With r²SCAN+rVV10, we obtain for rubidium silver chloride (Rb3Ag4Cl9) [No. 166] a shear modulus of 9.1 GPa, a Young's modulus of 24.9 GPa, a Poisson ratio of 0.38, a density of 3.99 g/cm³, a hydrostatic bulk modulus of 33.3 GPa and a universal anisotropy index of 0.95.
With DFT (r2SCAN), we obtain for Ca3Pd4In4 [Immm] a shear modulus of 20.0 GPa, a Young's modulus of 55.1 GPa, a Poisson ratio of 0.38, a density of 6.79 g/cm³, a hydrostatic bulk modulus of 75.0 GPa and a universal anisotropy index of 1.9.
Calculations on O2PdF5 [No. 1] with r²SCAN+rVV10 yield a shear modulus of 15.4 GPa, a Young's modulus of 39.0 GPa, a Poisson ratio of 0.27, a density of 3.83 g/cm³, a hydrostatic bulk modulus of 24.4 GPa and a universal anisotropy index of 4.0.
With DFT (r2SCAN), we obtain for Mg3Pt3Al2 intermetallic [No. 193] a shear modulus of 32.5 GPa, a Young's modulus of 89.4 GPa, a Poisson ratio of 0.37, a density of 8.96 g/cm³, a hydrostatic bulk modulus of 119 GPa and a universal anisotropy index of 0.69.